Simulation summary

Within transition-state theory on optB88-vdW//r²SCAN+rVV10, the reaction O-[C3H9Si]* + AlEt3 → O-AlEt2* + [C3H9Si]Et (AlEt3 = triethylaluminium) at a full inhibitor layer of (dimethylamino)trimethylsilane (bound by SiMe3(NMe2) + H* → SiC3H9* + C2H7N; 2.8 per nm²), less one molecule per cell, on a-SiO₂ (4.1 OH/nm²) (in-plane cell area 1.45 nm², pressure of the gas 10 Pa) (remark: not checked against measurements; one patch of a glass that a learned potential made; the slab has a lower form; with estimated vibrations) is found to have a log10 of the net rate per site in s⁻¹, ignoring competing reactions (150 °C) of -17.7, a log10 of the net rate per site in s⁻¹, ignoring competing reactions (250 °C) of -14.7 and a log10 of the net rate per site in s⁻¹, ignoring competing reactions (350 °C) of -12.7.